Simulation summary

YNi2Zn10 (Fmmm, #69); r²SCAN; absorption of a small sphere in water (400 to 700 nm) 15 μm²/μm³; absorption of a small sphere in water (700 to 1350 nm) 4.4 μm²/μm³
CaAu4Al (Cmcm, #63); r²SCAN; mean Bader charge (Ca) 1.46 e; mean Bader charge (Au) -0.84 e; mean Bader charge (Al) 1.91 e
Y8C3Se4S (R-3m, #166); r²SCAN; volume 21 Å³ per atom
MgRh2O4 (Pnma, #62); r²SCAN; electron mass (along a) 1.0 m_e; electron mass (along b) 1.5 m_e; electron mass (along c) 2.3 m_e
NiSnBr6 (P-31c, #163); r²SCAN+U+rVV10; mean electron effective mass 1.60 electron masses
GdThPd2 (Amm2, #38); r²SCAN; states at Fermi level with spin-orbit coupling 0.70 per eV per atom
Mn3FeCr2(PO4)6 (P1, #1); r²SCAN+U; elastic constant (C44) 53.1 GPa; elastic constant (C55) 41.9 GPa; elastic constant (C66) 56.2 GPa; elastic constant (C14) -8.4 GPa; elastic constant (C15) -6.9 GPa; elastic constant (C16) -3.7 GPa
ClO2 (Pbca, #61); r²SCAN+rVV10 shifted to the HSE06 gap; refractive index at long wavelengths 2.54; electronic permittivity 6.43; refractive index at 589 nm 1.77; birefringence at long wavelengths 1.285; birefringence at 589 nm 1.662; onset of direct absorption at 1 per μm 1.50 eV
MgZn2Ga3 (Cmmm); r²SCAN; bulk modulus 67 GPa
Rb2La2IrO7 (R-3c, #167); r²SCAN; electron density of states mass 13 m_e; effective density of conduction states at 300 K 1.2e+21 per cm³; distance to the next conduction band of its spin 0.00 eV; hole mass 8.3 m_e; hole density of states mass 10 m_e; effective density of valence states at 300 K 8.1e+20 per cm³
AgRuCl4 (P-1); r²SCAN+rVV10 shifted to the HSE06 gap; computed onset above band gap 0.13 eV; onset of direct absorption at 10 per μm 1.64 eV; direct absorption at 589 nm 2.2 per μm; efficiency of an ideal solar cell 0.5 μm thick by direct absorption 26.6 %
Na2S (P63/mmc); r²SCAN; elastic constant (C11) 58.1 GPa; elastic constant (C12) 49.4 GPa; elastic constant (C13) 15.4 GPa; elastic constant (C33) 34.9 GPa; elastic constant (C44) 21.4 GPa
C8H10N14O4 (P-1, #2); r²SCAN+rVV10 shifted to the HSE06 gap; onset of direct absorption at 1 per μm 3.24 eV; computed onset above band gap 0.35 eV; onset of direct absorption at 10 per μm 3.34 eV; direct absorption at 589 nm 0.00 per μm; efficiency of an ideal solar cell 0.5 μm thick by direct absorption 2.3 %
Ba2PdCu3Sb4 (P-4m2, #115); r²SCAN; resistivity times mean free path along worst axis 45.6 ×10⁻¹⁶ Ω m²
MnCrNbTe4 (Cm, #8); r²SCAN; volume 25 Å³ per atom
PtTe2 (P6_3mc, #186); r²SCAN+rVV10; states at Fermi level with spin-orbit coupling 0.35 per eV per atom
Sc2PtSi (P2_1/m, #11); r²SCAN; formation energy -1.1 eV per atom
AgV2F11 (I4/mcm, #140); r²SCAN; field gradient Vzz (Ag) 2.63 ×10²¹ V/m²; field gradient's asymmetry (Ag) 0.00; field gradient Vzz (V) 4.85 ×10²¹ V/m²; field gradient's asymmetry (V) 0.05; quadrupole coupling size (V) 6.10 MHz; highest NQR line (V) 1.31 MHz
Zr6C4As (Cmcm, #63); r²SCAN; resistivity times mean free path along worst axis 97.5 ×10⁻¹⁶ Ω m²
Nb5B2P (I4/mcm, #140); r²SCAN; unscreened plasma energy of free electrons 3.27 eV; lowest plasmon 22.02 eV; sunlight absorbed by an opaque piece 43 %; daylight through a 10 nm film 21 %; width of hyperbolic range 0.00 eV; mean interband ε2 from 800 to 2500 nm 42
Y2IrSn (P4/mmm, #123); r²SCAN; plasma frequency 4.91 eV; rms Fermi velocity 5.78 ×10⁵ m/s; resistivity times mean free path 13.0 ×10⁻¹⁶ Ω m²; lowest plasma frequency 4.33 eV; highest plasma frequency 5.17 eV; resistivity times mean free path along best axis 11.5 ×10⁻¹⁶ Ω m²
MgZr5Zn4 (P4/mmm, #123); r²SCAN; mean Bader charge (Zr) 0.72 e; mean Bader charge (Zn) -1.16 e
Ti2FeNi (Fm-3m); r²SCAN; mean Bader charge (Ti) 1.29 e; mean Bader charge (Fe) -1.23 e; mean Bader charge (Ni) -1.35 e
HgInVI6 (P312); r²SCAN+U+rVV10; sizes of spin moments (with spin-orbit coupling, V) 2.64 μB